Relaxed structures from a DFT study of Mn substituting for Co at the coincidence interface of Si-terminated CoSi2(111) with Ru(0001)

They can include metastable forms and reference structures, such as a clean host or a free molecule. Learned potentials proposed many of the starting structures, and made any amorphous part.

A periodic cell (Co34MnRu52Si70), relaxed in r2SCAN with the first 34 atoms held:
157
Lattice="9.3964 3.255 0 -7.5171 6.51 0 5.6379 -1.085 23.7908" pbc="T T T"
Ru 3.912 2.855 18.976
Ru 2.38 4.944 18.976
Ru 4.955 5.226 18.976
Ru 8.289 0.727 19.127
Ru 1.214 2.445 19.085
Ru 6.659 3.095 19.085
Ru 12.126 3.571 19.127
Ru 7.745 5.472 19.127
Ru 3.374 7.486 19.085
Ru 5.478 0.576 19.239
Ru -0.377 4.727 19.239
Ru 6.146 7.722 19.239
Ru 9.387 3.257 19.702
Si 7.393 1.989 21.032
Si 11.482 2.164 21.032
Si -1.889 5.427 21.043
Si 9.285 5.617 21.032
Si 3.792 1.95 21.06
Si 1.656 5.5 21.06
Si 5.798 5.575 21.06
Co 3.749 4.342 21.362
Co 9.461 1.158 21.522
Co 7.531 4.242 21.522
Co 11.167 4.371 21.522
Co 5.596 1.034 21.928
Co -0.04 4.396 21.928
Co 5.69 7.596 21.928
Si 1.897 3.27 22.482
Si 5.603 3.274 22.482
Si 9.387 3.257 22.494
Si 3.747 6.482 22.482
Si 7.528 0.05 22.628
Si 13.093 3.25 22.628
Si 7.539 6.47 22.628
Si -1.894 5.43 0.127
Si 3.767 2.186 0.172
Si 1.867 5.405 0.175
Si 5.603 5.441 0.174
Si -0.014 2.178 0.366
Si -5.654 5.435 0.368
Si -0.014 8.683 0.369
Co -3.734 4.333 0.977
Co 3.744 4.341 0.964
Co -0.028 4.394 0.979
Co -1.927 7.565 0.979
Co 1.906 1.118 1.081
Co 7.46 4.368 1.08
Co 1.864 7.551 1.081
Si 5.59 3.234 1.794
Si -1.882 3.286 1.805
Si 1.856 3.3 1.793
Si 9.38 3.259 1.821
Si -3.763 6.488 1.824
Si -0.045 6.516 1.835
Si 3.773 6.494 1.791
Si -3.781 4.345 3.309
Si 3.734 4.338 3.292
Si -0.021 4.358 3.313
Si -1.903 7.604 3.313
Si 1.873 1.085 3.364
Si 7.493 4.349 3.364
Si 1.852 7.589 3.37
Co -1.909 3.278 4.096
Co 1.862 3.265 4.09
Co 5.605 3.264 4.095
Co 9.376 3.258 4.105
Co -3.761 6.508 4.126
Co -0.039 6.514 4.14
Co 3.74 6.492 4.086
Si -0.019 2.183 4.835
Si 3.743 8.669 4.832
Si 3.735 2.175 4.878
Si 7.483 2.175 4.864
Si -1.901 5.435 4.923
Si 1.852 5.424 4.889
Si 5.605 5.426 4.891
Si -1.941 3.286 6.338
Si 1.868 3.255 6.383
Si 5.572 3.287 6.377
Si 9.372 3.263 6.372
Si -3.748 6.529 6.413
Si -0.036 6.497 6.43
Si 3.73 6.488 6.38
Co -0.064 2.231 7.137
Co 3.754 8.671 7.12
Co 3.753 2.193 7.211
Co 7.446 2.179 7.177
Co 1.875 5.398 7.221
Co -1.911 5.397 7.298
Co 5.592 5.451 7.253
Si 1.848 1.094 7.826
Si 7.476 4.31 7.784
Si 1.857 7.594 7.843
Si 5.575 1.074 8.037
Si 3.725 4.334 8.05
Si 0.029 4.407 8.014
Si 5.561 7.63 7.996
Mn -1.906 3.166 8.802
Si 7.441 2.127 9.396
Si 0.044 2.195 9.37
Si 3.773 8.68 9.374
Si 3.703 2.192 9.511
Si 1.88 5.409 9.536
Si 5.496 5.406 9.539
Si -1.918 5.527 9.587
Co 1.743 1.062 10.069
Co 1.848 7.665 10.075
Co -0.088 4.403 10.437
Co 5.526 1.126 10.507
Co 5.731 7.555 10.463
Co 3.758 4.319 10.599
Si 1.71 3.129 10.943
Si 6.148 3.389 10.931
Si 3.671 6.755 10.946
Si 3.518 0.025 10.968
Si 9.363 3.238 10.989
Si 0.051 6.659 10.952
Si 7.621 6.034 11.068
Ru -1.886 5.436 12.318
Ru 7.86 3.999 12.649
Ru 1.364 0.955 12.77
Ru 2.034 8.106 12.779
Ru 4.122 1.2 12.922
Ru 6.73 1.45 12.869
Ru -0.235 3.21 12.866
Ru 0.839 5.585 12.895
Ru 6.256 6.246 12.923
Ru 4.771 8.367 12.867
Ru 2.547 3.454 13.027
Ru 5.125 3.713 12.986
Ru 3.586 5.828 13.02
Ru 2.741 0.24 14.924
Ru 1.117 2.445 14.949
Ru 6.707 3.018 14.928
Ru 9.387 3.259 14.884
Ru -0.498 4.766 14.947
Ru 7.8 5.524 14.919
Ru 0.704 7.259 14.913
Ru 3.432 7.563 14.948
Ru 5.51 0.458 14.962
Ru 3.93 2.701 15.03
Ru 2.238 5.015 15.027
Ru 5.081 5.282 15.022
Ru 6.238 7.818 14.964
Ru 9.503 1.718 17.044
Ru 2.417 3.375 16.964
Ru 5.259 3.665 16.971
Ru 7.987 3.926 17.031
Ru 3.578 5.978 16.965
Ru 4.07 1.117 17.056
Ru 6.797 1.427 17.078
Ru -0.302 3.169 17.083
Ru 10.654 4.129 17.05
Ru -1.884 5.427 17.129
Ru 0.79 5.672 17.052
Ru 6.371 6.234 17.052
Ru 4.755 8.44 17.076

A periodic cell (Co34MnRu52Si70, net moment 2.3 μB), relaxed in r2SCAN with the first 34 atoms held:
157
Lattice="9.3964 3.255 0 -7.5171 6.51 0 5.6379 -1.085 23.7908" pbc="T T T"
Ru 3.912 2.855 18.976
Ru 2.38 4.944 18.976
Ru 4.955 5.226 18.976
Ru 8.289 0.727 19.127
Ru 1.214 2.445 19.085
Ru 6.659 3.095 19.085
Ru 12.126 3.571 19.127
Ru 7.745 5.472 19.127
Ru 3.374 7.486 19.085
Ru 5.478 0.576 19.239
Ru -0.377 4.727 19.239
Ru 6.146 7.722 19.239
Ru 9.387 3.257 19.702
Si 7.393 1.989 21.032
Si 11.482 2.164 21.032
Si -1.889 5.427 21.043
Si 9.285 5.617 21.032
Si 3.792 1.95 21.06
Si 1.656 5.5 21.06
Si 5.798 5.575 21.06
Co 3.749 4.342 21.362
Co 9.461 1.158 21.522
Co 7.531 4.242 21.522
Co 11.167 4.371 21.522
Co 5.596 1.034 21.928
Co -0.04 4.396 21.928
Co 5.69 7.596 21.928
Si 1.897 3.27 22.482
Si 5.603 3.274 22.482
Si 9.387 3.257 22.494
Si 3.747 6.482 22.482
Si 7.528 0.05 22.628
Si 13.093 3.25 22.628
Si 7.539 6.47 22.628
Si -1.889 5.428 0.123
Si 3.77 2.186 0.169
Si 1.87 5.404 0.17
Si 5.607 5.44 0.169
Si -0.012 2.174 0.363
Si -5.646 5.431 0.364
Si -0.009 8.682 0.363
Co -3.724 4.33 0.971
Co 3.748 4.341 0.957
Co -0.023 4.388 0.972
Co -1.922 7.564 0.972
Co 1.911 1.113 1.075
Co 7.464 4.365 1.074
Co 1.87 7.549 1.074
Si 5.595 3.233 1.779
Si -1.875 3.282 1.812
Si 1.864 3.295 1.778
Si 9.385 3.256 1.81
Si -3.755 6.484 1.81
Si -0.04 6.512 1.812
Si 3.784 6.494 1.778
Si -3.765 4.342 3.303
Si -0.01 4.349 3.303
Si 3.749 4.343 3.28
Si -1.893 7.597 3.303
Si 1.879 1.088 3.356
Si 7.504 4.354 3.356
Si 1.863 7.591 3.356
Co -1.892 3.274 4.106
Co 1.879 3.267 4.066
Co 5.615 3.262 4.068
Co 9.386 3.258 4.088
Co -3.755 6.507 4.104
Co -0.022 6.504 4.106
Co 3.751 6.499 4.066
Si -0.005 2.181 4.819
Si 7.495 2.172 4.819
Si 3.752 8.671 4.819
Si 3.751 2.173 4.865
Si -1.891 5.427 4.897
Si 1.869 5.423 4.864
Si 5.624 5.429 4.865
Si -1.92 3.281 6.394
Si 1.896 3.26 6.359
Si 5.613 3.284 6.361
Si 9.387 3.259 6.365
Si -3.735 6.531 6.393
Si -0.012 6.477 6.394
Si 3.736 6.49 6.359
Co 7.464 2.147 7.101
Co -0.012 2.223 7.101
Co 3.793 8.659 7.1
Co 3.778 2.199 7.192
Co -1.89 5.429 7.232
Co 1.877 5.389 7.191
Co 5.591 5.442 7.193
Si 1.866 1.089 7.813
Si 7.506 4.338 7.812
Si 1.872 7.598 7.812
Si 5.604 1.076 8.014
Si 3.748 4.342 8.027
Si -0.009 4.368 8.012
Si 5.649 7.584 8.014
Si 7.482 2.123 9.335
Si -0.043 2.22 9.334
Si 3.804 8.688 9.333
Si 3.745 2.175 9.469
Si -1.889 5.428 9.496
Si 1.872 5.432 9.466
Si 5.627 5.426 9.468
Co 1.798 1.068 10.04
Co 7.558 4.292 10.04
Co 1.887 7.67 10.039
Co 5.546 1.016 10.464
Co -0.031 4.449 10.463
Co 5.73 7.564 10.464
Mn 3.746 4.344 10.747
Si 3.522 0.008 10.963
Si 1.591 3.007 11.026
Si 5.978 3.142 11.023
Si 9.385 3.257 10.957
Si 7.614 6.317 10.963
Si 0.108 6.704 10.963
Si 3.671 6.877 11.024
Ru -1.89 5.431 12.295
Ru 1.354 0.962 12.749
Ru 7.87 3.962 12.747
Ru 2.017 8.104 12.748
Ru 4.118 1.198 12.915
Ru 6.725 1.433 12.873
Ru -0.261 3.221 12.874
Ru 0.84 5.591 12.916
Ru 6.286 6.237 12.917
Ru 4.779 8.374 12.873
Ru 2.537 3.455 13.044
Ru 5.122 3.739 13.043
Ru 3.585 5.835 13.043
Ru 2.741 0.246 14.924
Ru 9.386 3.257 14.878
Ru 7.799 5.516 14.924
Ru 0.707 7.261 14.924
Ru 5.506 0.454 14.962
Ru 1.113 2.445 14.955
Ru 3.92 2.697 15.04
Ru 6.709 3.005 14.953
Ru -0.495 4.764 14.965
Ru 2.241 5.015 15.041
Ru 5.086 5.311 15.041
Ru 3.426 7.574 14.953
Ru 6.237 7.809 14.962
Ru 9.505 1.722 17.045
Ru 2.413 3.373 16.971
Ru 5.255 3.671 16.971
Ru 7.995 3.921 17.044
Ru 10.656 4.127 17.046
Ru 3.576 5.986 16.972
Ru 4.073 1.115 17.061
Ru 6.793 1.421 17.081
Ru -0.305 3.166 17.082
Ru -1.889 5.428 17.127
Ru 0.792 5.675 17.061
Ru 6.379 6.238 17.06
Ru 4.755 8.442 17.082

A periodic cell (Co34MnRu52Si70), relaxed in r2SCAN with the first 34 atoms held:
157
Lattice="9.3964 3.255 0 -7.5171 6.51 0 5.6379 -1.085 23.7908" pbc="T T T"
Ru 3.912 2.855 18.976
Ru 2.38 4.944 18.976
Ru 4.955 5.226 18.976
Ru 8.289 0.727 19.127
Ru 1.214 2.445 19.085
Ru 6.659 3.095 19.085
Ru 12.126 3.571 19.127
Ru 7.745 5.472 19.127
Ru 3.374 7.486 19.085
Ru 5.478 0.576 19.239
Ru -0.377 4.727 19.239
Ru 6.146 7.722 19.239
Ru 9.387 3.257 19.702
Si 7.393 1.989 21.032
Si 11.482 2.164 21.032
Si -1.889 5.427 21.043
Si 9.285 5.617 21.032
Si 3.792 1.95 21.06
Si 1.656 5.5 21.06
Si 5.798 5.575 21.06
Co 3.749 4.342 21.362
Co 9.461 1.158 21.522
Co 7.531 4.242 21.522
Co 11.167 4.371 21.522
Co 5.596 1.034 21.928
Co -0.04 4.396 21.928
Co 5.69 7.596 21.928
Si 1.897 3.27 22.482
Si 5.603 3.274 22.482
Si 9.387 3.257 22.494
Si 3.747 6.482 22.482
Si 7.528 0.05 22.628
Si 13.093 3.25 22.628
Si 7.539 6.47 22.628
Si -1.876 5.407 0.125
Si 3.783 2.162 0.174
Si 1.885 5.381 0.173
Si 5.617 5.416 0.175
Si -0.001 2.144 0.368
Si -5.631 5.401 0.364
Si 0.008 8.652 0.366
Co -3.708 4.303 0.972
Co 3.764 4.312 0.966
Co -0.007 4.36 0.974
Co -1.905 7.537 0.977
Co 1.922 1.083 1.078
Co 7.477 4.331 1.08
Co 1.89 7.52 1.078
Si -1.857 3.247 1.81
Si 5.614 3.198 1.802
Si 9.401 3.222 1.819
Si 1.882 3.262 1.789
Si -3.739 6.452 1.8
Si -0.018 6.48 1.815
Si 3.802 6.462 1.792
Si -3.733 4.276 3.304
Si 0.029 4.281 3.307
Si 3.785 4.282 3.295
Si -1.857 7.538 3.31
Si 1.905 1.024 3.359
Si 7.535 4.279 3.366
Si 1.897 7.524 3.362
Co -1.856 3.199 4.099
Co 1.919 3.195 4.089
Co 5.65 3.191 4.107
Co 9.419 3.185 4.103
Co -3.727 6.445 4.087
Co 0.018 6.436 4.115
Co 3.787 6.436 4.089
Si 0.03 2.109 4.836
Si 3.783 8.601 4.847
Si 3.788 2.107 4.893
Si 7.535 2.095 4.86
Si -1.848 5.353 4.876
Si 1.907 5.35 4.875
Si 5.661 5.355 4.878
Si -3.714 6.439 6.32
Si -1.853 3.183 6.375
Si 1.95 3.165 6.379
Si 5.676 3.161 6.402
Si 9.438 3.168 6.38
Si 0.052 6.378 6.401
Si 3.76 6.411 6.373
Co 0.033 2.124 7.131
Co 7.585 2.034 7.168
Co -1.843 5.349 7.207
Co 1.926 5.287 7.209
Co 5.642 5.338 7.216
Co 3.815 8.595 7.157
Co 3.82 2.062 7.256
Si 7.566 4.233 7.823
Si 5.674 7.461 7.815
Si 1.858 1.029 7.864
Si 1.951 7.452 7.947
Si 5.748 1.028 7.981
Si 3.789 4.227 8.047
Si 0.023 4.258 7.99
Mn -3.707 6.351 8.727
Si 7.642 1.994 9.43
Si 0.025 2.069 9.378
Si 3.7 8.579 9.411
Si 1.899 5.238 9.485
Si -1.794 5.34 9.514
Si 5.65 5.262 9.476
Si 3.796 2.189 9.581
Co 7.584 4.167 10.045
Co 1.924 0.972 10.135
Co 2.082 7.336 10.331
Co 5.625 0.965 10.388
Co -0.092 4.267 10.427
Co 3.742 4.315 10.597
Si 5.855 3.112 10.94
Si 0.067 6.551 10.941
Si 4.448 6.769 10.949
Si 1.719 3.012 10.954
Si 9.433 3.171 10.955
Si -3.805 6.205 10.994
Si 7.636 6.112 11.069
Ru -1.856 5.453 12.359
Ru 7.881 3.985 12.746
Ru 1.311 0.986 12.796
Ru 4.049 1.206 12.842
Ru 6.72 1.461 12.849
Ru 9.507 1.677 12.858
Ru -0.243 3.233 12.903
Ru 0.85 5.645 12.907
Ru 3.547 5.934 12.922
Ru 6.267 6.267 12.927
Ru 4.755 8.414 12.907
Ru 2.543 3.505 13.008
Ru 5.096 3.776 12.992
Ru 2.729 0.278 14.929
Ru 5.479 0.472 14.915
Ru 6.686 3.029 14.922
Ru 9.369 3.294 14.901
Ru 7.781 5.537 14.934
Ru 0.679 7.279 14.929
Ru 1.115 2.477 14.956
Ru 3.913 2.708 15.003
Ru -0.494 4.787 14.972
Ru 2.249 5.043 15.027
Ru 5.032 5.339 15.005
Ru 3.404 7.57 14.963
Ru 6.235 7.828 14.98
Ru 4.071 1.13 17.05
Ru 2.42 3.389 16.964
Ru 5.241 3.683 16.954
Ru 7.972 3.934 17.038
Ru 3.569 5.991 16.974
Ru 6.361 6.24 17.05
Ru 6.774 1.434 17.074
Ru 9.494 1.739 17.058
Ru -0.31 3.179 17.082
Ru 10.65 4.144 17.053
Ru -1.893 5.445 17.126
Ru 0.795 5.681 17.056
Ru 4.748 8.453 17.077

A periodic cell (Co35Ru52Si70), relaxed in r2SCAN with the first 34 atoms held:
157
Lattice="9.3964 3.255 0 -7.5171 6.51 0 5.6379 -1.085 23.7908" pbc="T T T"
Ru 3.912 2.855 18.976
Ru 2.38 4.944 18.976
Ru 4.955 5.226 18.976
Ru 8.289 0.727 19.127
Ru 1.214 2.445 19.085
Ru 6.659 3.095 19.085
Ru 12.126 3.571 19.127
Ru 7.745 5.472 19.127
Ru 3.374 7.486 19.085
Ru 5.478 0.576 19.239
Ru -0.377 4.727 19.239
Ru 6.146 7.722 19.239
Ru 9.387 3.257 19.702
Si 7.393 1.989 21.032
Si 11.482 2.164 21.032
Si -1.889 5.427 21.043
Si 9.285 5.617 21.032
Si 3.792 1.95 21.06
Si 1.656 5.5 21.06
Si 5.798 5.575 21.06
Co 3.749 4.342 21.362
Co 9.461 1.158 21.522
Co 7.531 4.242 21.522
Co 11.167 4.371 21.522
Co 5.596 1.034 21.928
Co -0.04 4.396 21.928
Co 5.69 7.596 21.928
Si 1.897 3.27 22.482
Si 5.603 3.274 22.482
Si 9.387 3.257 22.494
Si 3.747 6.482 22.482
Si 7.528 0.05 22.628
Si 13.093 3.25 22.628
Si 7.539 6.47 22.628
Si -1.884 5.41 0.125
Si 3.775 2.165 0.174
Si 1.877 5.384 0.174
Si 5.61 5.417 0.174
Si -0.012 2.149 0.368
Si -5.643 5.404 0.367
Si -0.001 8.656 0.367
Co -3.719 4.304 0.97
Co 3.756 4.315 0.966
Co -0.017 4.365 0.975
Co -1.914 7.541 0.978
Co 1.91 1.087 1.076
Co 7.468 4.335 1.083
Co 1.877 7.521 1.081
Si 5.604 3.202 1.805
Si 9.389 3.225 1.822
Si -1.871 3.251 1.812
Si 1.87 3.266 1.789
Si -3.751 6.455 1.797
Si -0.031 6.484 1.827
Si 3.789 6.464 1.793
Si -3.759 4.284 3.3
Si 0.006 4.289 3.307
Si 3.765 4.292 3.294
Si -1.88 7.542 3.31
Si 1.884 1.03 3.358
Si 7.513 4.287 3.369
Si 1.865 7.527 3.366
Co -1.884 3.215 4.102
Co 1.897 3.204 4.088
Co 5.627 3.194 4.109
Co 9.402 3.189 4.108
Co -3.751 6.45 4.08
Co -0.017 6.438 4.134
Co 3.76 6.447 4.093
Si 0.002 2.119 4.824
Si 3.763 2.111 4.888
Si 7.511 2.102 4.861
Si -1.884 5.362 4.901
Si 1.879 5.36 4.874
Si 5.634 5.361 4.874
Si 3.765 8.609 4.857
Si -3.741 6.451 6.306
Si -1.91 3.194 6.377
Si 1.912 3.178 6.375
Si 5.652 3.151 6.403
Si 9.416 3.18 6.382
Si -0.003 6.382 6.419
Si 3.733 6.419 6.373
Co -0.024 2.154 7.108
Co 7.573 2.046 7.168
Co 1.889 5.3 7.206
Co 5.598 5.319 7.205
Co 3.824 8.606 7.189
Co 3.785 2.052 7.26
Co -1.923 5.356 7.273
Si 1.8 1.057 7.813
Si 7.533 4.243 7.821
Si 5.634 7.43 7.859
Si 5.725 1.046 7.969
Si 3.751 4.237 8.042
Si -0.013 4.271 7.999
Si 1.921 7.459 7.95
Co -3.739 6.37 8.744
Si 7.606 2.004 9.429
Si -0.014 2.08 9.355
Si 3.648 8.561 9.419
Si 1.871 5.248 9.481
Si 5.624 5.281 9.474
Si 3.754 2.241 9.577
Si -1.837 5.318 9.557
Co 1.895 0.963 10.044
Co 7.549 4.177 10.048
Co 5.545 0.963 10.349
Co 2.015 7.342 10.343
Co -0.076 4.258 10.422
Co 3.72 4.35 10.601
Si 5.819 3.107 10.932
Si 9.415 3.189 10.949
Si 0.002 6.549 10.925
Si 4.409 6.795 10.947
Si 1.701 2.973 10.963
Si -3.914 6.302 11.026
Si 7.63 6.118 11.073
Ru -1.881 5.41 12.225
Ru 1.349 0.976 12.764
Ru 6.727 1.445 12.847
Ru 7.881 3.977 12.752
Ru 4.097 1.208 12.878
Ru 9.527 1.679 12.854
Ru -0.231 3.23 12.892
Ru 0.853 5.661 12.886
Ru 3.552 5.926 12.93
Ru 6.274 6.256 12.934
Ru 4.767 8.393 12.911
Ru 2.557 3.497 13.002
Ru 5.109 3.773 12.997
Ru 2.742 0.271 14.935
Ru 5.496 0.467 14.94
Ru 1.125 2.469 14.944
Ru 6.694 3.026 14.926
Ru 9.38 3.295 14.896
Ru 7.791 5.534 14.933
Ru 0.687 7.28 14.921
Ru 3.916 2.716 15.01
Ru -0.491 4.789 14.963
Ru 2.248 5.039 15.018
Ru 5.037 5.336 15.01
Ru 3.411 7.571 14.964
Ru 6.246 7.825 14.985
Ru 2.418 3.39 16.962
Ru 5.247 3.683 16.957
Ru 7.98 3.932 17.04
Ru 10.655 4.144 17.05
Ru 3.568 5.988 16.972
Ru 4.074 1.131 17.053
Ru 6.782 1.432 17.076
Ru 9.498 1.74 17.057
Ru -0.305 3.178 17.078
Ru -1.887 5.441 17.13
Ru 0.798 5.68 17.052
Ru 6.366 6.238 17.051
Ru 4.753 8.451 17.078

A periodic cell (Co34MnRu52Si70, net moment 0.5 μB), relaxed in r2SCAN with the first 34 atoms held:
157
Lattice="9.3964 3.255 0 -7.5171 6.51 0 5.6379 -1.085 23.7908" pbc="T T T"
Ru 3.912 2.855 18.976
Ru 2.38 4.944 18.976
Ru 4.955 5.226 18.976
Ru 8.289 0.727 19.127
Ru 1.214 2.445 19.085
Ru 6.659 3.095 19.085
Ru 12.126 3.571 19.127
Ru 7.745 5.472 19.127
Ru 3.374 7.486 19.085
Ru 5.478 0.576 19.239
Ru -0.377 4.727 19.239
Ru 6.146 7.722 19.239
Ru 9.387 3.257 19.702
Si 7.393 1.989 21.032
Si 11.482 2.164 21.032
Si -1.889 5.427 21.043
Si 9.285 5.617 21.032
Si 3.792 1.95 21.06
Si 1.656 5.5 21.06
Si 5.798 5.575 21.06
Co 3.749 4.342 21.362
Co 9.461 1.158 21.522
Co 7.531 4.242 21.522
Co 11.167 4.371 21.522
Co 5.596 1.034 21.928
Co -0.04 4.396 21.928
Co 5.69 7.596 21.928
Si 1.897 3.27 22.482
Si 5.603 3.274 22.482
Si 9.387 3.257 22.494
Si 3.747 6.482 22.482
Si 7.528 0.05 22.628
Si 13.093 3.25 22.628
Si 7.539 6.47 22.628
Si -1.894 5.426 0.127
Si 3.767 2.183 0.173
Si 1.866 5.402 0.174
Si 5.603 5.438 0.173
Si -0.018 2.171 0.365
Si -5.651 5.429 0.365
Si -0.013 8.678 0.364
Co -3.73 4.328 0.975
Co 3.744 4.339 0.964
Co -0.029 4.384 0.976
Co -1.926 7.56 0.977
Co 1.905 1.111 1.078
Co 7.459 4.36 1.078
Co 1.867 7.546 1.078
Si 5.59 3.229 1.79
Si -1.882 3.277 1.816
Si 1.858 3.292 1.787
Si 9.38 3.253 1.816
Si -3.761 6.481 1.817
Si -0.043 6.508 1.817
Si 3.778 6.491 1.79
Si -3.776 4.335 3.31
Si -0.02 4.341 3.31
Si 3.739 4.337 3.293
Si -1.903 7.589 3.311
Si 1.866 1.083 3.362
Si 7.49 4.343 3.362
Si 1.855 7.584 3.361
Co 9.374 3.249 4.098
Co -1.905 3.261 4.11
Co 1.868 3.26 4.08
Co 5.603 3.252 4.084
Co -3.771 6.503 4.112
Co -0.028 6.497 4.112
Co 3.74 6.492 4.084
Si -0.018 2.172 4.829
Si 7.486 2.162 4.832
Si 3.741 8.665 4.833
Si 3.737 2.165 4.886
Si -1.904 5.418 4.889
Si 1.858 5.413 4.887
Si 5.611 5.42 4.882
Si 1.879 3.248 6.376
Si 9.362 3.247 6.379
Si -1.947 3.268 6.404
Si 5.595 3.272 6.379
Si -3.76 6.526 6.407
Si -0.014 6.464 6.401
Si 3.717 6.478 6.386
Co 7.443 2.127 7.12
Co -0.036 2.211 7.111
Co 3.765 8.653 7.117
Co 3.761 2.2 7.223
Co -1.904 5.424 7.205
Co 1.861 5.367 7.225
Co 5.567 5.426 7.216
Si 1.846 1.078 7.824
Si 7.483 4.326 7.824
Si 1.857 7.582 7.838
Si 5.575 1.057 8.026
Si -0.037 4.358 8.019
Si 5.631 7.576 8.037
Si 3.733 4.335 8.081
Si 7.442 2.085 9.361
Si -0.079 2.218 9.352
Si 3.8 8.665 9.373
Si 3.714 2.183 9.511
Si -1.922 5.411 9.463
Si 1.867 5.398 9.514
Si 5.585 5.414 9.511
Co 1.747 1.09 10.043
Co 7.528 4.235 10.049
Co 1.86 7.642 10.067
Co 5.511 0.985 10.49
Co -0.074 4.437 10.48
Mn 5.739 7.57 10.533
Co 3.721 4.315 10.625
Si 1.66 3.097 10.946
Si 5.814 3.158 10.928
Si 3.671 6.722 10.919
Si 3.457 0.035 10.976
Si 9.375 3.237 10.973
Si 7.604 6.253 10.976
Si 0.065 6.675 10.963
Ru -1.874 5.434 12.441
Ru 1.361 0.955 12.744
Ru 7.867 3.969 12.748
Ru 2.023 8.104 12.763
Ru 4.129 1.206 12.915
Ru 6.725 1.443 12.873
Ru -0.252 3.214 12.872
Ru 0.844 5.59 12.912
Ru 6.295 6.247 12.933
Ru 4.773 8.364 12.878
Ru 2.544 3.458 13.015
Ru 5.12 3.747 13.015
Ru 3.59 5.831 13.016
Ru 2.747 0.25 14.924
Ru 1.123 2.449 14.94
Ru 6.707 3.011 14.939
Ru 9.389 3.259 14.869
Ru 7.808 5.518 14.933
Ru 0.708 7.263 14.919
Ru 3.429 7.566 14.943
Ru 5.508 0.459 14.956
Ru 3.924 2.706 15.026
Ru -0.488 4.76 14.956
Ru 2.247 5.011 15.028
Ru 5.085 5.312 15.031
Ru 6.235 7.812 14.968
Ru 9.507 1.722 17.041
Ru 2.416 3.374 16.966
Ru 5.256 3.672 16.966
Ru 7.995 3.919 17.04
Ru 10.659 4.131 17.04
Ru 3.578 5.984 16.967
Ru 4.074 1.121 17.057
Ru 6.795 1.425 17.079
Ru -0.299 3.166 17.081
Ru -1.886 5.43 17.127
Ru 0.796 5.675 17.054
Ru 6.378 6.236 17.057
Ru 4.752 8.442 17.082
